r²SCAN+rVV10 gives KMo4C14S8 in P3 a net magnetic moment μ of 0.00 μB/atom. HSEsol predicts that SnMg<sub>26</sub>Se<sub>27</sub> in Fm-3m, no. 225 has a net magnetic moment μ of 0.00 μB/atom. r2SCAN meta-GGA gives GaIn<sub>2</sub>TlO<sub>5</sub> in P6<sub>3</sub>/mmc, no. 194 a net magnetic moment μ of 0.00 μB/atom. r²SCAN+rVV10 predicts that SnTc<sub>2</sub>Mo<sub>7</sub> in P4/nmm, no. 129 has a net magnetic moment μ of 0.00 μB/atom.